Calculated properties

V5S8 in C2/m / r2SCAN meta-GGA / shear modulus 51.2 GPa / Young's modulus 124 GPa / Poisson ratio 0.21 / density 3.76 g/cm³ / hydrostatic bulk modulus 70.1 GPa / universal anisotropy index 0.24; vs lab value: density 3.9 g/cm³ (single crystal, F2/m setting, measured density)
AlF3 in Cmmm / r2SCAN meta-GGA / mean Bader basin volume (Al) 3.0 Å³ / mean Bader basin volume (F) 14.2 Å³
K4CePa3N8 in R-3m / r2SCAN meta-GGA / magnetisation 0.036 T / spin polarisation at Fermi level -64 %
Er$_5$(BO$_3$)$_2$F$_9$ in C2/c, No. 15 / r2SCAN meta-GGA (remark: 4f levels left out) / gap slope with pressure 65.0 meV/GPa / calculated gap slope with log volume -8.61 eV / calculated least direct gap slope with log volume -8.60 eV / hydrostatic bulk modulus 133 GPa